DFT results

Within PET-OMat-S (machine-learned potential), PtCuO4 (I41md) is found to have a V/N of 11 Å^3/atom.
Within DFT (r2SCAN), LiAgHgSnS3Te (Cm) is found to have a V/N of 26 Å^3/atom.
Within PET-OMAD-S+D3(BJ) (machine-learned potential), ordered Mg0.125Zn0.875O (Cm) (+1.6% biaxial strain in the (100) plane) is found to have a V/N of 12 Å^3/atom.
Within DFT (r2SCAN), MgZn3Se2Te2 (P3m1) is found to have a V/N of 27 Å^3/atom.